Computed values

DFT (PBEsol) run on Pt5Ni3 (space group P4/mmm), Cu substituting for Ni (site 2 of 2), 8.33% Cu finished: lattice parameter a = 2.703 Å, c-axis length = 14.70 Å, average nearest-neighbor distance at the 12-coordinate dopant site = 2.644 Å, atomic volume change ΔΩ/Ω_0 = 0.177 %
DFT (r2SCAN) run on Y5SbBi4 (space group Immm, No. 71) finished: formation enthalpy = -1.2 eV atom⁻¹
hybrid DFT (HSE06) run on Cd3S2Se (space group Cc), (010) surface, 10.9 Å film finished: computed band gap = 2.3 eV
SOGGA11 run on barium gallate (space group P6_322, No. 182) (remark: doubtful) finished: orientationally averaged effective hole mass (harmonic average) = 2.593 m0